Computed values

## one NH₃ molecule interacting with a free-standing graphene sheet with a ring hexavacancy whose 6 edge atoms are each bonded to one H atom
r²SCAN+rVV10 results
ΔZPE at the permeation transition state relative to the gas phase: 0.129 eV